Calculated properties

Within PET-OMat-S (machine-learned potential), FeNi5 in Cmmm, No. 65 (+3% uniaxial strain along [001]) is found to have an elastic strain energy of 5.023 meV per atom and a uniaxial stress (tension positive) of 5.036 GPa.

SrPbCl6 in R-3m, No. 166 was studied in HSE06+D3, where its cell volume per atom equals 35.1 Å3/atom.

Within GGA-PBEsol, CrPt6Cu in Fm-3m, No. 225 (at 2 GPa) is found to have a cell volume per atom of 14.1 Å3/atom.

HfFeAs in P-62m, No. 189 (on the lattice of NbFeAs) was studied in PBEsol+DMFT, where its calculated band-gap energy equals 0.00 eV.